Calculated properties

the reaction CH3CCHC(CH3)O* → CH3CCH* + CH3CO* on Si-terminated CoSi2(111) was studied in RPBE//rev-vdW-DF2, where its activation barrier from the adsorbed reactant equals 0.67 eV.
Within RPBE//rev-vdW-DF2, the reaction Cu(dmap)2* → Cu(CH3N(CH3)CH2C(CH3)O)(dmap)* + H* on Al-terminated θ-CuAl2(001) precovered with 3.8 CH3 per nm² (1.83 nm² cell, dmap: 1-dimethylamino-2-propoxide) (remark: the surface itself rearranges; the layer rearranges into a higher form than its reference, and a lower one may exist; the barrier may be too high, as the path starts above the reactants' lowest state; the search may have missed a lower arrangement of the layer) is found to have an activation barrier from the adsorbed reactant of 1.62 eV.
HBr* → Br* + H* on Mo(321) was studied in optB88-vdW//rev-vdW-DF2 (remark: the same calculation in rev-vdW-DF2 missed its lab check; the saddle is mainly another motion than the bond's breaking), where its activation barrier from the adsorbed reactant equals 0.11 eV and its energy of the transition state relative to the gas-phase reactant equals -0.49 eV.
the reaction MoO(OH)Cl2* → MoO2Cl2* + H* on Si-terminated hexagonal MoSi2(10-11) was studied in rev-vdW-DF2 (remark: this method missed its lab check), where its activation barrier from the adsorbed reactant equals 0.63 eV.
the surface reaction CCHCHCCCH2CH2CO_ads → CCH2CH2CO_ads + CCHCHC_ads over Ru(0001) was studied in r2SCAN+rVV10//rev-vdW-DF2 (remark: the same calculation in rev-vdW-DF2 missed its lab check), where its activation barrier from the adsorbed reactant equals 0.56 eV.
Within RPBE//rev-vdW-DF2, SiF* → F* + Si* on Rh(211) is found to have an activation barrier from the adsorbed reactant of 1.76 eV.
Within optB88-vdW//rev-vdW-DF2, dissociation of adsorbed Al(CH3)2Cl into Al(CH3)2* and Cl* on Al-terminated Al3Ta(110) (remark: the same calculation in rev-vdW-DF2 missed its lab check; the saddle is mainly another motion than the bond's breaking) is found to have an activation barrier from the adsorbed reactant of 0.59 eV and an energy of the transition state relative to the gas-phase reactant of -0.89 eV.
Within optB88-vdW//rev-vdW-DF2, CHCCH* → CHC* + CH* on Si-terminated IrSi(011) (b < a < c) (remark: the same calculation in rev-vdW-DF2 missed its lab check) is found to have an activation barrier from the adsorbed reactant of 1.96 eV.